DFT results

With DD-PBE0, we obtain for the Cl_O defect in amorphous In2O3 (E_F = E_C, relative to ½Cl2 and ½O2, O site with In neighbors at 2.10, 2.18, 2.21 and 2.22 Å in the pristine host) (remark: a learned potential made the glass; not checked against measurements; one site in one model) an E_form, charge state +1 of 1.41 eV. Calculations on N(CH3)2 adsorbed on Si-terminated tetragonal MoSi2(112) precovered with 2.4 N(CH3)2 per nm² (simulation cell of 1.24 nm² in the surface plane) with RPBE//rev-vdW-DF2 (remark: the same calculation in rev-vdW-DF2 missed its lab check on clean surfaces) yield a formation energy referenced to gas-phase CH4, NH3 and H2 of 1.99 eV and a change in adsorbate binding energy from the clean surface (positive = weakened, negative = strengthened) of 0.47 eV. With rev-vdW-DF2, we obtain for OH on the Si-terminated C49-TiSi2(021) surface (a < c < b) (remark: this method missed its lab check) an energy of formation from H2O(g) and H2(g) of -1.34 eV. Calculations on an interstitial N2 molecule in 2:1:1 amorphous In-Ga-Zn oxide (ratio In:Ga:Zn) (at a void-edge site hosting molecular N2 at q = 0, one N coordinated to Zn at 2.40 Å, the other not metal-coordinated, E_F = E_C, N2 gas reference) with HISS (remark: a learned potential made the glass; not checked against measurements; without dispersion; one site in one model) yield an E_form, charge state 0 of 1.57 eV. Calculations on BHOC(CH3)(CHC(CH3)(O)) adsorbed on the Ni (111) facet with RPBE//rev-vdW-DF2 (remark: the same calculation in rev-vdW-DF2 missed its lab check) yield a formation energy relative to BH3(g), H2O(g), CH4(g) and H2(g) of 5.21 eV. With RPBE//rev-vdW-DF2, we obtain for OH adsorbed on Mo(110) already carrying 8.0 O adatoms per square nanometre (simulation cell of 1.12 nm² in the surface plane) (remark: the same calculation in rev-vdW-DF2 missed its lab check on clean surfaces) an energy of formation from H2O(g) and H2(g) of -0.59 eV and a change in adsorbate binding energy from the clean surface (positive = weakened, negative = strengthened) of 0.29 eV. With HISS, we obtain for model 2 of the a-SiO2/a-InGaZnO4 interface with a nearby oxygen vacancy (at a depth of 5.7 Å in amorphous SiO2 from interface 1, 2-fold coordinated by Si, E_F = E_VBM of a-InGaZnO4, relative to molecular O2) (remark: one site in one model; not checked against measurements) an E_form(q = +2) of 1.25 eV, an E_form(q = +1) of 4.61 eV and an E_form(q = 0) of 5.45 eV. With r2SCAN+rVV10//rev-vdW-DF2, we obtain for ZnCl/Cu(111) (remark: the same calculation in rev-vdW-DF2 missed its lab check) an E_f [reference phases: Zn(s), HCl(g), H2(g)] of -1.35 eV. Calculations on CH3C(C)O adsorbed on Co(0001) with optB88-vdW//rev-vdW-DF2 (remark: the same calculation in rev-vdW-DF2 missed its lab check) yield a formation energy referenced to gas-phase CH4, H2O and H2 of 3.20 eV. With r2SCAN+rVV10//rev-vdW-DF2, we obtain for PF/Ru(0001) (remark: the same calculation in rev-vdW-DF2 missed its lab check) a formation energy referenced to gas-phase HF, PH3 and H2 of -2.92 eV. With HISS, we obtain for a self-trapped hole center in the peroxide configuration (q = +2) in amorphous In-Ga-Zn oxide (10:1:1 cation ratio) (on atoms within a few Å of an O site at the top of the valence band, originally bonded to Zn at 2.08 Å, In at 2.10 Å, In at 2.11 Å, In at 2.21 Å, Fermi level at the conduction band minimum, against the perfect film) (remark: a learned potential made the glass; not checked against measurements, and a related check on crystals missed; one site in one model) an E_form, charge state +2 of 3.48 eV. Calculations on CH3CH2C(O)CHCHC/Rh(211) with optB88-vdW//rev-vdW-DF2 (remark: the same calculation in rev-vdW-DF2 missed its lab check) yield a formation energy referenced to gas-phase CH4, H2O and H2 of 4.56 eV. With HSE06 (relaxed in HSE06), we obtain for interstitial O in amorphous In-Ga-Zn oxide (In:Ga:Zn = 3:1:2) (at a site where it rests at charge 0 as a peroxide ion, with O bonded to Zn at 2.16 Å, In at 2.21 Å, In at 2.40 Å, and O bonded to In at 2.12 Å, In at 2.25 Å, Fermi level at the conduction band minimum, against ½O2) (remark: a learned potential made the glass; not checked against measurements, and a related check on crystals missed; one site in one model) an E_form, charge state 0 of 0.65 eV. With HSE, we obtain for O-vacancy defect near the interface of an amorphous Al2O3 film on amorphous SiO2 (2.6 Å into the amorphous Al2O3 from interface 1, site bonded to 3 Al, E_F at the VBM of amorphous Al2O3, vs. O2 molecules) (remark: one site in one model; not checked against measurements) an E_form(q = +1) of 1.92 eV, an E_form(q = 0) of 5.80 eV and an E_form(q = -1) of 11.79 eV. Calculations on a substitutional carbon defect (C_Si) near the SiO2-on-SiC interface (4H polytype, (1-100) plane) (1.1 Å into the 4H-SiC from interface 1, at a site bonded to 3 C + 1 O, Fermi level at the VBM of 4H-SiC, against graphite and Si) with HISS (remark: one site in one model; includes a wider rearrangement of the stack; its rebonding leaves an atom further out short of a bond; not checked against measurements) yield an E_form(q = +2) of 4.57 eV. Calculations on (CH3)3CNH on the Hf/N-terminated (100) surface of HfN with r2SCAN+rVV10//rev-vdW-DF2 (remark: the same calculation in rev-vdW-DF2 missed its lab check; the program warned about an electronic state) yield a formation energy referenced to gas-phase CH4, NH3 and H2 of 1.32 eV.